Computed values

Q: What does r²SCAN give for monoclinic Li2CaMgN2 (P2_1/m, monoclinic)?
A: The magnetization M is 0.0 μB per atom.

Task: estimate the r²SCAN result for triclinic O4N3H9S2 (P1, triclinic).
Answer: magnetization M 0.0 μB per atom